DFT results

Calculations on ordered Ba0.5Sr0.5Hf0.5Ti0.5O3 (Pmmm) with DFT (r2SCAN) yield a mean electron mass of 0.71 electron masses.

Calculations on ordered AlAs0.5Sb0.5 (R3m) with DFT (PBEsol) yield a mean electron mass of 0.11 electron masses.

Calculations on Tl3InS4 (thallium indium sulfide) (I422) with DFT (r2SCAN) yield a mean electron mass of 0.29 electron masses.

With DFT (LDA), we obtain for an isolated sheet of ZrNCl (R-3m) (1 ML) a mean electron mass of 0.58 electron masses.

Calculations on Sb2Se2Te (R-3m) with WC yield a mean electron mass of 0.12 electron masses.

With DFT (PBE), we obtain for ordered In0.25Al0.75P0.5Sb0.5 (Pmm2) a mean electron mass of 0.13 electron masses.

Calculations on ordered Cd0.8Zn0.2Te (Imm2) with DFT (PBEsol) yield a mean electron mass of 0.05 electron masses.

Calculations on MgCd2Zn3O6 (magnesium cadmium zinc oxide) (C2) with PBE+D4 yield a mean electron mass of 0.12 electron masses.

With DFT (LDA), we obtain for a sheet of WSeTe (P-3m1) (3 layers) a mean electron mass of 0.31 electron masses.

Calculations on CaPbHfTiO6 (Pm) with DFT (PBEsol) (remark: doubtful) yield a mean electron mass of 1.00 electron masses.

With DFT (r2SCAN), we obtain for Y2Zr2O7 (yttrium zirconium oxide) (Fd-3m) a mean electron mass of 0.75 electron masses.

Calculations on ordered Mg0.5Cd0.5S0.5Te0.25Se0.25 (Cmm2) with r²SCAN+rVV10 yield a mean electron mass of 0.20 electron masses.